Calculated properties

When C12H12Br2MnN4O2 in C2/c, no. 15 is calculated with r2SCAN+rVV10, the Neel temperature is 1.7 K, the mean-field estimate of the ordering temperature is 4.1 K, the ΘCW is -4.6 K, the bandwidth of the spin-wave dispersion is 0.45 meV and the maximum spin wave speed c_max is 0.43 km/s.
We ran r²SCAN on PrCu2Sn2 in P4/nmm and found that its N(EF) is 0.33 per eV per atom.
When AuPt4La2Sb3 in P-4m2, no. 115 is calculated with r²SCAN, the average volume per atom is 22 Å3/atom.
When InPt3Ca2Ge4 in P-4m2, no. 115 is calculated with r²SCAN, the calcium 3d density of states at the Fermi energy per eV per calcium atom is 0.27, the platinum 5d density of states at the Fermi energy per eV per platinum atom is 0.29, the indium 5s density of states at the Fermi energy per eV per indium atom is 0.032, the indium 5p density of states at the Fermi energy per eV per indium atom is 0.16, the germanium 4s density of states at the Fermi energy per eV per germanium atom is 0.065 and the germanium 4p density of states at the Fermi energy per eV per germanium atom is 0.40.